Calculated properties

crystal & system & method & remark & effective number of nearest neighbors of Pr & mean bond length at Pr sites [angstrom] & effective number of nearest neighbors of Hf & mean bond length at Hf sites [angstrom] & effective number of nearest neighbors of O & mean bond length at O sites [angstrom] \\
\hline
tetragonal (P42/nmc) phase of HfO2 doped with Pr on 6.25% of cation sites, with 1.56% of the O sites vacant for charge compensation & zero external stress, random alloy modelled by one Hf30Pr2O63 SQS & r2SCAN+rVV10 & the tetragonal cell is distorted, and is tetragonal only on average & 7.7 & 2.410 & 6.6 & 2.132 & 3.3 & 2.142 \\